First-principles data

Mo2TaSi6 in C222, orthorhombic was studied in r²SCAN+SOC, where its density of states N(E) averaged over approximately EF ± 0.4 eV equals 0.256 states/eV per atom.
Within PBEsol, a neutral Cr vacancy in CrTi3C2N2 in P4mm (32-atom cell) is found to have a density of states N(E) averaged over approximately EF ± 0.4 eV of 0.324 states/eV per atom, an electron spin polarization in an energy window around EF of 6.86 %, a M_tot per cell of 2.3 Bohr magnetons and a largest local spin magnetic moment μ_spin of 1.735 Bohr magnetons.
Within r²SCAN+SOC, ScHfZr6 in P-6m2 is found to have a density of states N(E) averaged over approximately EF ± 0.4 eV of 0.856 states/eV per atom.
Neutral interstitial Zr in Zn3Zr2 in P4/mbm, tetragonal (periodic cell with 30 atoms) was studied in WC, where its density of states N(E) averaged over approximately EF ± 0.4 eV equals 0.672 states/eV per atom.
Nb9TeSe5 in Fmm2 was studied in r²SCAN+D3(BJ) (remark: doubtful: the average over energy may be far from the value at the Fermi level itself, and can even change the other way), where its density of states N(E) averaged over approximately EF ± 0.4 eV equals 0.499 states/eV per atom.
Within r2SCAN, Zn15Ir in P-6m2, hexagonal is found to have a density of states N(E) averaged over approximately EF ± 0.4 eV of 0.217 states/eV per atom.
Within PBEsol, substitutional Sb on the Nb site in Nb2ZrK3O9 in P-3m1, trigonal (1 out of 6) is found to have a density of states N(E) averaged over approximately EF ± 0.4 eV of 0.390 states/eV per atom.
Bi substituting for Na in Na in Im-3m (1 in 32) was studied in v2-sregTM (remark: doubtful: the k-mesh, or the interpolation on it, may be too coarse), where its density of states N(E) averaged over approximately EF ± 0.4 eV equals 0.498 states/eV per atom.
Substitutional Zn on the Ge site in PtCaGeSi2 in I4mm, tetragonal (1 out of 9) was studied in r2SCAN, where its density of states N(E) averaged over approximately EF ± 0.4 eV equals 0.274 states/eV per atom.
Within PBEsol, substitutional Rh on the Nb site (8-fold site) in hexagonal pentaniobium trisilicide (1 out of 20) is found to have a density of states N(E) averaged over approximately EF ± 0.4 eV of 0.730 states/eV per atom.
Within HSE06, In2ZnBa4 in I4/mmm, tetragonal is found to have a density of states N(E) averaged over approximately EF ± 0.4 eV of 0.797 states/eV per atom.
Substitutional Si on the C site in W2HfC2 in R-3m, rhombohedral (1 out of 14) was studied in r2SCAN, where its density of states N(E) averaged over approximately EF ± 0.4 eV equals 0.406 states/eV per atom.
Pd2ZrSb in P6_3/mmc, hexagonal was studied in rev-vdW-DF2, where its density of states N(E) averaged over approximately EF ± 0.4 eV equals 0.559 states/eV per atom.
Within PBEsol, a neutral missing In atom (site 2 of 5) in SnIn5Ag3 in Cm, monoclinic (periodic cell with 27 atoms) is found to have a density of states N(E) averaged over approximately EF ± 0.4 eV of 0.411 states/eV per atom.
Within PBEsol, substitutional Hf on the Ti site (site 1 of 2) in titanium trialuminide (TiAl3) in I4/mmm, tetragonal (x_Hf = 12.5%) is found to have a density of states N(E) averaged over approximately EF ± 0.4 eV of 0.377 states/eV per atom.
A neutral O vacancy (next to 2 Ti) in Sr3Ti2AlO9 in P-3m1 (45-atom cell) was studied in HSE12s, where its density of states N(E) averaged over approximately EF ± 0.4 eV equals 0.228 states/eV per atom.
A neutral missing S atom (site 1 of 4) in kingstonite (Rh3S4) (periodic cell with 42 atoms) was studied in HISS, where its density of states N(E) averaged over approximately EF ± 0.4 eV equals 0.171 states/eV per atom.
Within optB88-vdW, PdSc6Si2 in P31m, trigonal (remark: doubtful: the cell's symmetry or starting geometry may have kept it from a lower structure) is found to have a density of states N(E) averaged over approximately EF ± 0.4 eV of 1.345 states/eV per atom.
PtIn2 in Fm-3m was studied in SG4, where its density of states N(E) averaged over approximately EF ± 0.4 eV equals 0.414 states/eV per atom.
Within r2SCAN, V substituting for Ti in Ti2In5 in P4/mbm (1 in 8) is found to have a density of states N(E) averaged over approximately EF ± 0.4 eV of 0.603 states/eV per atom.
LaPo in Fm-3m was studied in r²SCAN+rVV10+SOC, where its density of states N(E) averaged over approximately EF ± 0.4 eV equals 0.703 states/eV per atom.
Within HSE06, neutral antisite Zr on the Sc sublattice in Ga9ZrSc2 in P4/mmm, tetragonal (periodic cell with 24 atoms) (remark: doubtful) is found to have a density of states N(E) averaged over approximately EF ± 0.4 eV of 0.339 states/eV per atom.
Neutral interstitial Ge in Hf3Ge in P1, triclinic (periodic cell with 32 atoms) was studied in PBEsol, where its density of states N(E) averaged over approximately EF ± 0.4 eV equals 0.715 states/eV per atom.
Within MN15-L, GaCoZr in P-62m, hexagonal is found to have a density of states N(E) averaged over approximately EF ± 0.4 eV of 0.672 states/eV per atom.